Compound; Case; Method; Remark; Result
initially bare amorphous HfO2, after replacing 10.0 O per nm² by 2 F each; 1.20 nm² cell; HSE06//r2SCAN+rVV10; "a rebuilt layer, which a real surface needn't reach; one patch of a glass that a learned potential made; the slab may be too thin"; vacuum level shift relative to the unmodified surface, referenced to the electrostatic potential deep in the slab 1.99 eV
dipolar dissociation (DD) channel e⁻ + CHFCl₂ → Cl⁻ + [CHFCl]⁺ + e⁻ (gas phase); -; CCSD(T)//ωB97X-D3(BJ); not checked against measurements; thermochemical threshold at 0 K 8.29 eV